Calculated properties

At the PBEsol level, SnSi₂ (#164) shows a shear modulus (Hill average) of 41.93 GPa, a Young's modulus (Hill average) of 104.4 GPa, an elastic constant C11 of 125.8 GPa, an elastic constant C12 of 41.42 GPa, an elastic constant C13 of 33.97 GPa and an elastic constant C33 of 145.5 GPa.
According to LDA, ordered Si₀.₅Ge₀.₂Sn₀.₃ (#8) (+3% biaxial strain in the (001) plane) has a volume of 24.3 Å³ per atom.